Simulation summary

Task: estimate the OFR2 result for Hf2TaSe6 (space group R-3, #148) (biaxially strained by +0.8% in the (0001) plane).
Answer: electronic density of states near the Fermi level (within about 0.2 eV) 0.444 states/eV per atom

Q: What does DFT-PBEsol give for Fe3CoPdMn (space group P3m1, #156) (external pressure of 5 GPa)?
A: The electronic density of states near the Fermi level (within about 0.2 eV) is 1.330 states/eV per atom, the spin polarization ratio near the Fermi energy is -3.58 % and the largest atomic spin magnetic moment is 2.639 Bohr magnetons.

Q: What does SCAN+rVV10 give for V3CrAl2C2 (space group P3m1, #156)?
A: The electronic density of states near the Fermi level (within about 0.2 eV) is 0.567 states/eV per atom.

Task: estimate the HLE17 result for CsTaCl3 (space group P63/mmc, #194) (remark: doubtful: a missing or small moment may come from starting with too little spin, or none).
Answer: electronic density of states near the Fermi level (within about 0.2 eV) 0.364 states/eV per atom